Simulation summary

formula, space group, system, method, result
MgCd2ZnS4, P-42m, on the lattice of MgCd2ZnSe4, LDA, calculated smallest direct gap 1.091 eV
monoclinic Tl2AsPF8, C2, -, PBEsol, calculated band gap 3.74 eV
orthorhombic Ca2SiO4, Fddd, -, PBEsol, calculated smallest direct gap 4.476 eV
rhombohedral NaScPb2O6, R3, -, HSE06, calculated band gap 2.02 eV
PbSbO2I, P21/m, -, LDA, mean electron mass 0.66 m_e
rhombohedral TiSSe, R-3m, -, HSE06+D3(BJ), volume 19.4 Å³/atom
cubic HfPtCuIn, F-43m, -, r2SCAN, electron-phonon coupling constant λ 0.496; electrons' mean free path at 300 K 4.436 nm
L12 PtPd3, Pm-3m, "-3% biaxial strain in the (001) plane, other dimensions held", PBEsol, "density of states within about 0.2 eV of the Fermi level 1.700 states/eV per atom; energy relative to the unstrained cell 43.36 meV/atom; mean in-plane stress, positive in tension -17.48 GPa"